According to DFT (PBEsol), TiSiC2 (space group P-4m2) (-2% biaxial strain in the (110) plane) has a relative change in the (110) interplanar spacing of 2.664 %.